Computed values

[diffusion Monte Carlo on cohesion (with LDA's fixed nodes)] orthorhombic LaYO3 (Pnma): diffusion Monte Carlo cohesive energy = 7.18 eV/atom